According to DFT (PBEsol), a slab model of the (010) surface of PbCO₃ (lead carbonate) (approximately 8 Å thick) has an E_vac − E_VBM of 6.85 eV.